Computed values

- short-circuited capacitor of tetragonal P4mm KNbO3(001) with Ni-terminated NiAl(001) electrodes, single-domain KO-terminated slab, 17 cation layers thick, CsCl-type NiAl constrained to the slab's in-plane lattice, abrupt contacts: HSE06 band edges on the r2SCAN+rVV10 line-up (remark: this method missed its lab check; a band edge is near the Fermi level in r2SCAN+rVV10, so carriers may spill into the film) Φ_n (P pointing away from the interface) 1.20 eV, conduction-band offset from the electrode Fermi level (P toward the interface) 0.31 eV, E_F − E_V at the interface that the polarisation points away from 1.71 eV, Φ_p (P pointing toward the interface) 2.60 eV
- ferroelectric o-phase (Pca21) HfO2 (001) layer between two grounded W (110) contacts, single-domain ferroelectric 8 cation planes thick, misfit taken up by straining bcc W, abrupt interfaces, taking P = 0 for cubic fluorite: PBEsol with a finer k-mesh on r2SCAN+rVV10 geometries (remark: the same calculation in HSE06 missed its lab check) Φ_n (P pointing away from the interface) 1.68 eV, conduction-band offset from the electrode Fermi level (P toward the interface) 1.94 eV, E_F − E_V at the interface that the polarisation points away from 2.73 eV, Φ_p (P pointing toward the interface) 2.47 eV